r2SCAN gives the recoil ejection of SiF from the surface of Si(100)-(2×1), with one H on each dimer atom, then modified (H replaced by F: 1.7 per nm²) (kick along the outward normal to the group SiF as a whole, which has 3 Si-Si bonds to the surface and whose Si lies 1.51 Å below the highest atom, 1.18 nm² cell at 0 K) (remark: this method missed its lab check on differences between elements' cohesive energies) a frozen-atom removal energy (to take neutral SiF far away with every atom frozen) of 6.41 eV.